Computed values

At the DFT-r2SCAN level, tetragonal Hf2AgZn in P4mm, No. 99 shows an interband ε2 (3 eV) of 18 and an interband ε2 (5 eV) of 7.5.

According to DFT-r2SCAN, tetragonal Pd7AuGa2 in I4/mmm, No. 139 has an interband ε2 (0.5 eV) of 36, an interband ε2 (0.75 eV) of 32, an interband ε2 (1 eV) of 33, an interband ε2 (1.25 eV) of 26, an interband ε2 (1.5 eV) of 22 and an interband ε2 (2 eV) of 16.

At the DFT-r2SCAN level, trigonal Ba3In2Ga2Ge4 in P-3m1, No. 164 shows an interband ε2 (0.5 eV) of 23, an interband ε2 (0.75 eV) of 6.5, an interband ε2 (1 eV) of 6.9, an interband ε2 (1.25 eV) of 14, an interband ε2 (1.5 eV) of 17 and an interband ε2 (2 eV) of 14.

At the DFT-r2SCAN level, hexagonal Hf3RhIr2Al3 in P-62m, No. 189 shows an interband ε2 (3 eV) of 14 and an interband ε2 (5 eV) of 12.